SiC [P63mc], Cr on Si's site at the Si core of the basal 30° Shockley partial, 4H polytype, Burgers vector 1/3⟨1-100⟩, line along ⟨11-20⟩, glide plane (0001), core structure: glide set, with its core atoms paired along the line, one defect per 12.3 Å of line; r2SCAN meta-GGA; nearest-neighbour distance of Cr in the bulk, charge state 0 1.95 angstrom; net charge on the chromium atom from Löwdin population analysis, for the bulk defect with total charge 0 1.12 e; Hirshfeld μ(Cr), bulk site, charge state 0 1.94 μ_B; ΔV$_{rel}$ (bulk, q = 0) 3.0 Å³
GaAs [F-43m], Cr on Ga's site at the Ga core of the perfect 60° dislocation, Burgers vector 1/2⟨110⟩, line along ⟨110⟩, glide plane (111), core structure: glide set, with a 5/7 ring and a single period, one defect per 16.0 Å of line; r2SCAN meta-GGA; shortest interatomic distance to Cr at the core in charge state -1 2.47 angstrom; Loewdin partial charge of the chromium atom at the dislocation core, for overall defect charge -1 0.85 e; Hirshfeld-projected atomic moment of chromium at the dislocation core for defect charge -1 3.61 μ_B; distance of the lowest-energy site from the dislocation core centre, charge state -1 3.2 angstrom; percentage excess in Voronoi volume, in the pristine core, at its preferred site in charge state -1 -1.1 %
Ge [Fd$\bar{3}$m], Ge-site Cr impurity at the 30-degree Shockley partial dislocation, Burgers vector 1/6⟨112⟩, line along ⟨110⟩, glide plane (111), core structure: glide set, with its core atoms paired along the line, one defect per 16.1 Å of line; r2SCAN meta-GGA; shortest interatomic distance to Cr at the core in charge state -1 2.47 angstrom; Loewdin partial charge of the chromium atom at the dislocation core, for overall defect charge -1 0.79 e; Hirshfeld-projected atomic moment of chromium at the dislocation core for defect charge -1 3.41 μ_B; distance of the lowest-energy site from the dislocation core centre, charge state -1 3.0 angstrom; percentage excess in Voronoi volume, in the pristine core, at its preferred site in charge state -1 5.8 %